## Hf2TiVAs2 (P-4m2)
r2SCAN results
energy of formation: -0.9 eV/atom

## PbTiO2 (I-4m2, no. 119)
r2SCAN+U+rVV10 results
energy of formation: -2.1 eV/atom

## MnHf2MoN2 (P4mm, no. 99)
r2SCAN results
energy of formation: -1.2 eV/atom

## Sc2Sn2O5 (P4bm, no. 100)
r2SCAN+rVV10 results
energy of formation: -2.7 eV/atom

## Li2Ba5W2TeO15 (P63mc, no. 186)
r2SCAN+U results
energy of formation: -2.7 eV/atom

## rock-salt magnesium selenide (Fm-3m, no. 225)
r2SCAN results
energy of formation: -1.5 eV/atom
expt.: formation enthalpy -272 kJ/mol (NaCl type (B1), 298 K)

## PtV2Te3 (Pmmn, no. 59)
r2SCAN+rVV10 results
energy of formation: -0.4 eV/atom

## Ti2Fe2CuSb2 (R3m)
r2SCAN results
energy of formation: -0.2 eV/atom

## ZrRuO4 (I41/amd, no. 141)
r2SCAN results
energy of formation: -2.3 eV/atom

## AgTiVO5 (C2/m)
r2SCAN results
energy of formation: -2.4 eV/atom

## Sr2Be3Al2B2O11 (I-4m2, no. 119), NSP calculation
r2SCAN results
energy of formation: -2.9 eV/atom

## Co19NiAl15 (I4, no. 79)
r2SCAN results
energy of formation: -0.4 eV/atom

## Nb2Mn3Be (R-3m, no. 166)
PBEsol results
energy of formation: -0.2 eV/atom

## LaCoInO5 (P21/c, no. 14)
r2SCAN+U results
energy of formation: -2.1 eV/atom

## Co3Si (Cmcm)
r2SCAN results
energy of formation: -0.2 eV/atom

## ordered Cs0.5Li0.5MnP (P4/nmm, no. 129)
r2SCAN+rVV10 results
energy of formation: -0.7 eV/atom

## CrV7Si3BO16 (R3m, no. 160)
r2SCAN results
energy of formation: -2.5 eV/atom

## Ta3O4N (C2/m)
r2SCAN results
energy of formation: -2.2 eV/atom

## chromium disulfide (I-42d, no. 122)
r2SCAN+rVV10 results
energy of formation: -0.5 eV/atom

## MgMn2Rh2P4 (P21/c)
r2SCAN+rVV10 results
energy of formation: -0.7 eV/atom

## Sn2Ge2Sb5 (P3m1, no. 156)
r2SCAN+rVV10 results
energy of formation: 0.0 eV/atom

## ScMoO4F (Pnma, no. 62)
HSE06 results
energy of formation: -2.9 eV/atom

## Hf2GeN4 (P21/m, no. 11)
r2SCAN results
energy of formation: -1.3 eV/atom

## Mg2Ge3O8 (C2/m, no. 12)
r2SCAN results
energy of formation: -2.2 eV/atom